DFT results

ωB97M-V/SMD//B3LYP-D4 gives the aqueous cleavage of the Ge-Si bond of GeH2(SiH3)-SiH3 (a cluster model of SiGe) by F⁻ (4 further explicit waters, etchant at 1 mol/L, direct path with no adduct) (remark: this method missed its lab check; ωB97M-V's barriers for Ge and SiGe are far above those from measured etch rates) a gas-phase electronic energy term in the Gibbs free energy barrier ΔG‡ at 25 °C of 74.5 kJ mol⁻¹, a continuum solvation term of the activation Gibbs energy ΔG‡ at 25 °C of 46.7 kJ mol⁻¹, a vibrational zero-point term in the activation Gibbs energy at T = 25 °C of -7.6 kJ mol⁻¹, a ΔH_therm contribution to ΔG‡(25 °C) of 0.7 kJ mol⁻¹ and an entropic barrier −TΔS‡ at 25 °C of 52.4 kJ mol⁻¹.
r2SCAN+rVV10 gives the band of the rock of CH3 bonded to N (mixed with the antisymmetric deformation of CH3 bonded to N; the highest in wavenumber of 3 such; 3 modes per cell) at the reacting site after the step S-H* + Hf(NMe2)4 → S-Hf(NMe2)3* + HNMe2 on Ge(100)-(2×1) with 0.5 ML SH and 0.5 ML H (one of each on every dimer, SH all on one side of the row) (slab model with a cell area of 1.3 nm²) (remark: the product may have lower forms) a contribution of the assigned motion to the band of 61 %.
ωB97X-D3(BJ) gives the transition state of the gas-phase oxidative addition Ru(CH3)Cp(CO) + H2O → RuH(CH3)Cp(OH)(CO) (singlet reaction channel) an unsigned imaginary frequency νi of 978 cm-1 and a Hirshfeld charge of the first reactant fragment of 0.20 e.
HISS predicts that In on P's site in zinc-blende InP (F-43m) (net spin 0 μB at charge +4 and 1 μB at charge +3) (remark: one charge is never the lowest (negative U); this method missed its lab check) has an E(4+/3+) - E_VBM of 0.47 eV and an E_CBM - E(4+/3+) of 1.25 eV.
RPBE//rev-vdW-DF2 predicts that the bond scission of adsorbed CH3Br that gives CH3* and Br* on tungsten (110) has an activation barrier relative to the adsorbed reactant of 0.33 eV and an ETS − E(gas-phase reactant) of 0.16 eV.
r2SCAN+rVV10 gives the etch step (*C)2(*CH)CH + H2O2(g) → (*C)2CH(OH) + *CH(OH) (H2O2 breaking the C-C dimer bond) on diamond(100)-2×1 with two H per surface dimer, one on each atom (in-plane supercell area: 1.01 nm2) (remark: not checked against measurements) an energy of the product relative to the separated reactants of -0.19 eV and a ΔE (separated reactants → product, best site) of -0.56 eV.
transition-state theory on rev-vdW-DF2//r2SCAN+rVV10 gives the reaction WF6 → WF5* + F* (dissociative adsorption) on bare TiN(100) (1.16 nm² cell) (remark: r2SCAN+rVV10 missed its lab check on barriers; its electronic state is in doubt; the path was followed in a higher electronic state) a log k (base 10, s⁻¹) referenced to the adsorbed state, T = 100 °C of 5.3, a log k (base 10, s⁻¹) referenced to the adsorbed state, T = 200 °C of 6.9, a log k (base 10, s⁻¹) referenced to the adsorbed state, T = 300 °C of 8.0 and a log k (base 10, s⁻¹) referenced to the adsorbed state, T = 400 °C of 8.7.
RPBE gives Mn at the coincidence-site interface joining Rh(111) to TiN(001) (one solute per 1.00 nm² of interface, lattice-matched at 16:11 surface cells with a 4.3° twist, mismatch strain of 2.4% and -0.8% taken up by TiN) (remark: the same calculation in r2SCAN missed its lab check; an idealized interface, with no sites tried inside the TiN) a Rice-Wang change in work of separation per solute atom, solute on the Rh fracture surface (negative if embrittling) of 0.00 eV.